DFT results

DFT (r2SCAN) predicts that AgRhLa (Pmma) has a color coordinate L* of 78, an a* value of -1, a b* value of 5 and a CIELAB chroma C* of 5. DFT (r2SCAN) gives AlGaPd2Sr2 (Ibam) a magnitude of the Pd quadrupole coupling constant of 17.3 MHz, a frequency of the uppermost Pd NQR line of 5.14 MHz, an electric field gradient Vzz at Ga of -2.39 ×10²¹ V/m², an electric field gradient asymmetry η at the gallium nucleus of 0.89, a magnitude of the Ga quadrupole coupling constant of 9.87 MHz and a frequency of the uppermost Ga NQR line of 5.55 MHz. DFT (r2SCAN) gives PdLi2P4O12 (P-1) a density-of-states mass of conduction electrons of 21 mₑ, a conduction-band effective DOS at 300 K of 2.4e+21 cm^-3, an energy separation between the two lowest conduction bands of 2.83 eV, a hole eff. mass of 11 mₑ, a hole DOS effective mass of 11 mₑ and a Nv at 300 K of 9.3e+20 cm^-3. r2SCAN+rVV10 gives InAu2Te4 (I41/amd) a color coordinate L* of 75, an a* value of -4, a b* value of 8 and a CIELAB chroma C* of 9.